Computed values

| Formula | Symmetry | Case | Theory | Remark | Result |
|---|---|---|---|---|---|
| CoNiSi4 | Pmmn | Mn substituting for Co, 1 in 4 | revPBE | - | DOS near E_F (about ±0.4 eV) 0.307 states/eV per atom |
| HfTa2C3 | I4/mmm | neutral Hf-on-Ta antisite, 30-atom cell | PBEsol | - | DOS near E_F (about ±0.4 eV) 0.278 states/eV per atom |
| Ta5NbN6 | P-62m, hexagonal | - | PBEsol | - | DOS near E_F (about ±0.4 eV) 0.110 states/eV per atom; G_VRH 194.9 GPa; Young's modulus E in the Hill approximation 489.0 GPa; C11 558.7 GPa; C12 229.1 GPa; C13 176.5 GPa |
| NiTe2 (nickel ditelluride) | C2/m, monoclinic | with -0.75% equibiaxial strain applied parallel to (10-10) | PBE+D2 | - | DOS near E_F (about ±0.4 eV) 0.527 states/eV per atom |
| HfTaCN | P1, triclinic | - | PBE | - | DOS near E_F (about ±0.4 eV) 0.252 states/eV per atom |
| GaB5N5P | P3m1, trigonal | - | PBE | - | DOS near E_F (about ±0.4 eV) 0.029 states/eV per atom |
| 4H-Ag | P63/mmc | - | LDA | doubtful | DOS near E_F (about ±0.4 eV) 0.279 states/eV per atom |
| TaMoS3Se | P3m1, trigonal | S-site P (PS) (site 1 of 3), 1 out of 12 | rev-vdW-DF2 | - | DOS near E_F (about ±0.4 eV) 0.357 states/eV per atom |